Q: What does r²SCAN give for a hydroxyl's O at interstitial H (charge +1) in amorphous InGaO_x (In/Ga = 3/1) (remark: such values missed their lab check; a learned potential made the glass; some sites aren't minima in HSE06; some sites include a lasting rearrangement of the glass)?
A: The size of the quadrupole coupling C_Q of ¹⁷O (mean over 16 sites) is 5.24 MHz, the size of the quadrupole coupling C_Q of ¹⁷O (lowest of 16 sites) is 3.79 MHz, the size of the quadrupole coupling C_Q of ¹⁷O (highest of 16 sites) is 6.87 MHz, the scatter (1σ) of the size of the quadrupole coupling C_Q of ¹⁷O (over 16 sites) is 1.01 MHz, the size of the quadrupole coupling C_Q of ¹⁷O (mean over the 4 sites where it's bonded to 2 In and 1 Ga) is 4.81 MHz and the size of the quadrupole coupling C_Q of ¹⁷O (mean over the 9 sites where it's bonded to 3 In) is 5.01 MHz.

Q: What does r²SCAN give for a hydroxyl's O at interstitial H (charge -1; with two electrons trapped on metals) in amorphous oxide with a metal composition of In:Ga:Zn = 2:1:1 (remark: such values missed their lab check; a learned potential made the glass; most sites may ionize in a larger cell; some sites aren't minima in HSE06; most sites include a lasting rearrangement of the glass; most sites are probably less stable than at charge +1)?
A: The size of the quadrupole coupling C_Q of ¹⁷O (mean over the 4 sites where it's bonded to 1 In and 1 Ga) is 5.46 MHz, the size of the quadrupole coupling C_Q of ¹⁷O (mean over the 3 sites where it's bonded to 1 In, 1 Ga and 1 Zn) is 5.72 MHz and the size of the quadrupole coupling C_Q of ¹⁷O (mean over the 3 sites where it's bonded to 1 In and 2 Zn) is 4.05 MHz.

Q: What does r²SCAN give for the O atom (of those within 4 Å) whose 1s level changes most at an O vacancy holding one H (charge -1; with two electrons trapped on metals) in amorphous In-Ga-Zn oxide (In:Ga:Zn = 5:1:3) (remark: such values missed their lab check; a learned potential made the glass; most sites may ionize in a larger cell; most sites are probably less stable than at charge +1)?
A: The size of the quadrupole coupling C_Q of ¹⁷O (mean over 6 sites) is 3.49 MHz, the size of the quadrupole coupling C_Q of ¹⁷O (lowest of 6 sites) is 2.26 MHz, the size of the quadrupole coupling C_Q of ¹⁷O (highest of 6 sites) is 5.09 MHz and the scatter (1σ) of the size of the quadrupole coupling C_Q of ¹⁷O (over 6 sites) is 1.25 MHz.

Q: What does r²SCAN give for the O atom (of those within 4 Å) whose 1s level changes most at interstitial H (charge -1) in amorphous oxide with a metal composition of In:Ga:Zn = 4:1:1 (remark: such values missed their lab check; a learned potential made the glass; some sites aren't minima in HSE06; some sites include a lasting rearrangement of the glass; most sites probably have a lower form)?
A: The size of the quadrupole coupling C_Q of ¹⁷O (mean over 16 sites) is 3.49 MHz, the size of the quadrupole coupling C_Q of ¹⁷O (lowest of 16 sites) is 1.50 MHz, the size of the quadrupole coupling C_Q of ¹⁷O (highest of 16 sites) is 6.17 MHz, the scatter (1σ) of the size of the quadrupole coupling C_Q of ¹⁷O (over 16 sites) is 1.47 MHz, the size of the quadrupole coupling C_Q of ¹⁷O (mean over the 3 sites where it's bonded to 2 In and 1 Zn) is 3.14 MHz and the size of the quadrupole coupling C_Q of ¹⁷O (mean over the 3 sites where it's bonded to 4 In) is 2.67 MHz.

Task: estimate the r²SCAN result for the O atom (of those within 4 Å) whose 1s level changes most at an O vacancy holding one H (charge -1; with two electrons trapped on metals) in amorphous InGaZnO4 (remark: such values missed their lab check; a learned potential made the glass; some sites may ionize in a larger cell; some sites aren't minima in HSE06; some sites include a lasting rearrangement of the glass; most sites are probably less stable than at charge +1).
Answer: size of the quadrupole coupling C_Q of ¹⁷O (mean over the 8 sites where it's bonded to 2 In and 1 Ga) 4.36 MHz, size of the quadrupole coupling C_Q of ¹⁷O (mean over the 5 sites where it's bonded to 2 In, 1 Ga and 1 Zn) 2.90 MHz, size of the quadrupole coupling C_Q of ¹⁷O (mean over the 3 sites where it's bonded to 1 In, 1 Ga and 1 Zn) 4.71 MHz and size of the quadrupole coupling C_Q of ¹⁷O (mean over the 5 sites where it's bonded to 1 In and 3 Zn) 3.04 MHz

Q: What does LAK on r²SCAN geometries give for a hydroxyl's O at interstitial H (charge -1; with two electrons trapped on metals) in amorphous In-Ga-Zn oxide (In:Ga:Zn = 1:3:6) (remark: such values missed their lab check; a learned potential made the glass; some sites may ionize in a larger cell; some sites include a lasting rearrangement of the glass; most sites are probably less stable than at charge +1)?
A: The size of the quadrupole coupling C_Q of ¹⁷O (mean over 16 sites) is 5.66 MHz, the size of the quadrupole coupling C_Q of ¹⁷O (lowest of 16 sites) is 4.18 MHz, the size of the quadrupole coupling C_Q of ¹⁷O (highest of 16 sites) is 7.21 MHz, the scatter (1σ) of the size of the quadrupole coupling C_Q of ¹⁷O (over 16 sites) is 0.94 MHz, the size of the quadrupole coupling C_Q of ¹⁷O (mean over the 6 sites where it's bonded to 1 Ga and 2 Zn) is 5.25 MHz and the size of the quadrupole coupling C_Q of ¹⁷O (mean over the 3 sites where it's bonded to 2 Zn) is 5.72 MHz.

Task: estimate the HSE06 on r²SCAN geometries result for the O atom (of those within 4 Å) whose 1s level changes most at an O vacancy (charge +2) in amorphous oxide with a metal composition of In:Ga:Zn = 1:1:2 (remark: such values missed their lab check; a learned potential made the glass; some sites aren't minima in HSE06; most sites include a lasting rearrangement of the glass).
Answer: size of the quadrupole coupling C_Q of ¹⁷O (mean over 19 sites) 3.38 MHz, size of the quadrupole coupling C_Q of ¹⁷O (lowest of 19 sites) 1.66 MHz, size of the quadrupole coupling C_Q of ¹⁷O (highest of 19 sites) 6.71 MHz, scatter (1σ) of the size of the quadrupole coupling C_Q of ¹⁷O (over 19 sites) 1.39 MHz, size of the quadrupole coupling C_Q of ¹⁷O (mean over the 3 sites where it's bonded to 1 Ga and 3 Zn) 2.53 MHz and size of the quadrupole coupling C_Q of ¹⁷O (mean over the 5 sites where it's bonded to 1 In, 1 Ga and 2 Zn) 2.91 MHz

Q: What does LAK on r²SCAN geometries give for the O atom (of those within 4 Å) whose 1s level changes most at an O vacancy (charge 0) in amorphous InGaO_x (In/Ga = 1/5) (remark: such values missed their lab check; a learned potential made the glass; some sites include a lasting rearrangement of the glass)?
A: The size of the quadrupole coupling C_Q of ¹⁷O (mean over 8 sites) is 4.72 MHz, the size of the quadrupole coupling C_Q of ¹⁷O (lowest of 8 sites) is 2.88 MHz, the size of the quadrupole coupling C_Q of ¹⁷O (highest of 8 sites) is 6.03 MHz, the scatter (1σ) of the size of the quadrupole coupling C_Q of ¹⁷O (over 8 sites) is 0.92 MHz, the size of the quadrupole coupling C_Q of ¹⁷O (mean over the 4 sites where it's bonded to 3 Ga) is 4.97 MHz and the size of the quadrupole coupling C_Q of ¹⁷O (mean over the 3 sites where it's bonded to 1 In and 2 Ga) is 5.01 MHz.

Q: What does LAK on r²SCAN geometries give for the O atom (of those within 4 Å) whose 1s level changes most at interstitial H (charge -1) in amorphous In-Ga-Zn oxide (In:Ga:Zn = 10:1:1) (remark: such values missed their lab check; a learned potential made the glass; some sites include a lasting rearrangement of the glass; most sites probably have a lower form)?
A: The size of the quadrupole coupling C_Q of ¹⁷O (mean over 15 sites) is 3.16 MHz, the size of the quadrupole coupling C_Q of ¹⁷O (lowest of 15 sites) is 1.33 MHz, the size of the quadrupole coupling C_Q of ¹⁷O (highest of 15 sites) is 5.10 MHz, the scatter (1σ) of the size of the quadrupole coupling C_Q of ¹⁷O (over 15 sites) is 1.17 MHz, the size of the quadrupole coupling C_Q of ¹⁷O (mean over the 6 sites where it's bonded to 3 In) is 3.91 MHz and the size of the quadrupole coupling C_Q of ¹⁷O (mean over the 4 sites where it's bonded to 3 In and 1 Ga) is 2.80 MHz.

Task: estimate the HSE06 on r²SCAN geometries result for the O atom (of those within 4 Å) whose 1s level changes most at an O vacancy (charge 0) in amorphous InZnO_x (In/Zn = 2/1) (remark: such values missed their lab check; a learned potential made the glass; some sites may ionize in a larger cell).
Answer: size of the quadrupole coupling C_Q of ¹⁷O (mean over 5 sites) 3.93 MHz, size of the quadrupole coupling C_Q of ¹⁷O (lowest of 5 sites) 1.66 MHz, size of the quadrupole coupling C_Q of ¹⁷O (highest of 5 sites) 5.98 MHz and scatter (1σ) of the size of the quadrupole coupling C_Q of ¹⁷O (over 5 sites) 1.85 MHz

Q: What does r²SCAN give for the O atom (of those within 4 Å) whose 1s level changes most at an O vacancy holding one H (charge -1; with two electrons trapped on metals) in amorphous In-Ga-Zn oxide (In:Ga:Zn = 1:3:2) (remark: such values missed their lab check; a learned potential made the glass; some sites may ionize in a larger cell; some sites aren't minima in HSE06; some sites include a lasting rearrangement of the glass; most sites are probably less stable than at charge +1)?
A: The size of the quadrupole coupling C_Q of ¹⁷O (mean over 17 sites) is 4.09 MHz, the size of the quadrupole coupling C_Q of ¹⁷O (lowest of 17 sites) is 2.04 MHz, the size of the quadrupole coupling C_Q of ¹⁷O (highest of 17 sites) is 6.31 MHz and the scatter (1σ) of the size of the quadrupole coupling C_Q of ¹⁷O (over 17 sites) is 1.14 MHz.

Q: What does HSE06 on r²SCAN geometries give for the O atom (of those within 4 Å) whose 1s level changes most at an O vacancy (charge 0) in am-In₂O₃ (remark: such values missed their lab check; a learned potential made the glass; most sites may ionize in a larger cell; some sites aren't minima in HSE06; some sites include a lasting rearrangement of the glass)?
A: The size of the quadrupole coupling C_Q of ¹⁷O (mean over 12 sites) is 3.94 MHz, the size of the quadrupole coupling C_Q of ¹⁷O (lowest of 12 sites) is 1.47 MHz, the size of the quadrupole coupling C_Q of ¹⁷O (highest of 12 sites) is 6.13 MHz, the scatter (1σ) of the size of the quadrupole coupling C_Q of ¹⁷O (over 12 sites) is 1.35 MHz, the size of the quadrupole coupling C_Q of ¹⁷O (mean over the 5 sites where it's bonded to 3 In) is 4.99 MHz and the size of the quadrupole coupling C_Q of ¹⁷O (mean over the 7 sites where it's bonded to 4 In) is 3.19 MHz.

Q: What does r²SCAN give for a hydroxyl's O at interstitial H (charge -1; with two electrons trapped on metals) in amorphous Ga-Zn oxide (Ga:Zn = 2:1) (remark: such values missed their lab check; a learned potential made the glass; most sites include a lasting rearrangement of the glass; most sites are probably less stable than at charge +1)?
A: The size of the quadrupole coupling C_Q of ¹⁷O (mean over 6 sites) is 5.05 MHz, the size of the quadrupole coupling C_Q of ¹⁷O (lowest of 6 sites) is 2.80 MHz, the size of the quadrupole coupling C_Q of ¹⁷O (highest of 6 sites) is 6.90 MHz and the scatter (1σ) of the size of the quadrupole coupling C_Q of ¹⁷O (over 6 sites) is 1.58 MHz.

Q: What does HSE06 on r²SCAN geometries give for a hydroxyl's O at interstitial H (charge +1) in amorphous oxide with a metal composition of In:Ga:Zn = 2:3:1 (remark: such values missed their lab check; a learned potential made the glass; some sites include a lasting rearrangement of the glass)?
A: The size of the quadrupole coupling C_Q of ¹⁷O (mean over 8 sites) is 5.91 MHz, the size of the quadrupole coupling C_Q of ¹⁷O (lowest of 8 sites) is 5.11 MHz, the size of the quadrupole coupling C_Q of ¹⁷O (highest of 8 sites) is 7.04 MHz and the scatter (1σ) of the size of the quadrupole coupling C_Q of ¹⁷O (over 8 sites) is 0.64 MHz.

Q: What does r²SCAN give for the O atom (of those within 4 Å) whose 1s level changes most at an O vacancy (charge +2) in amorphous oxide with a metal composition of In:Ga:Zn = 3:1:2 (remark: such values missed their lab check; a learned potential made the glass; some sites include a lasting rearrangement of the glass)?
A: The size of the quadrupole coupling C_Q of ¹⁷O (mean over 21 sites) is 3.72 MHz, the size of the quadrupole coupling C_Q of ¹⁷O (lowest of 21 sites) is 1.97 MHz, the size of the quadrupole coupling C_Q of ¹⁷O (highest of 21 sites) is 6.18 MHz, the scatter (1σ) of the size of the quadrupole coupling C_Q of ¹⁷O (over 21 sites) is 1.27 MHz, the size of the quadrupole coupling C_Q of ¹⁷O (mean over the 3 sites where it's bonded to 2 In, 1 Ga and 1 Zn) is 3.18 MHz and the size of the quadrupole coupling C_Q of ¹⁷O (mean over the 3 sites where it's bonded to 2 In and 2 Zn) is 2.71 MHz.

Task: estimate the LAK on r²SCAN geometries result for the O atom (of those within 4 Å) whose 1s level changes most at an O vacancy holding one H (charge +1) in amorphous InZnO_x (In/Zn = 1/2) (remark: such values missed their lab check; a learned potential made the glass; some sites include a lasting rearrangement of the glass).
Answer: size of the quadrupole coupling C_Q of ¹⁷O (mean over 6 sites) 3.81 MHz, size of the quadrupole coupling C_Q of ¹⁷O (lowest of 6 sites) 1.82 MHz, size of the quadrupole coupling C_Q of ¹⁷O (highest of 6 sites) 5.23 MHz and scatter (1σ) of the size of the quadrupole coupling C_Q of ¹⁷O (over 6 sites) 1.54 MHz